formula, case, method, remark, result
non-crystalline InGaZnO4, "In atom (bonded to 6 O; 3.92 Å from the defect) at an O vacancy holding two H (charge +2; as one H on metal and a hydroxyl; the missing O was bonded to 2 Ga and 1 Zn; nearest metals Ga at 1.8 Å, Ga at 1.9 Å, Zn at 2.5 Å, Zn at 3.9 Å and Ga at 3.9 Å)", LAK on r2SCAN geometries, "such values missed their lab check, which had only other elements; a learned potential made the glass", ¹¹⁵In C_Q -261 MHz
amorphous SiO2 with 4.1 OH per nm², "etch step (*O)2Si(OH)2 + HF(g) + H2O(g) → (*O)2SiF(OH) + H2O(g) + H2O(g) (HF replacing OH, with H2O as the proton's relay), at a site where one Si atom starts bonded to O at 1.60, O at 1.63, O at 1.64, O at 1.64 Å, 1.45 nm² cell", transition-state theory on r2SCAN+rVV10, "this method missed its lab check on barriers; one patch of a glass that a learned potential made; one site of one small amorphous model; the products lie above the transition state; the surface is metastable, as it has a lower form", "log10 of the unimolecular rate constant in s⁻¹ at 25 °C, adsorbed state to transition state 1.6; log10 of the unimolecular rate constant in s⁻¹ at 250 °C, adsorbed state to transition state 5.6; log10 of the unimolecular rate constant in s⁻¹ at 600 °C, adsorbed state to transition state 7.8"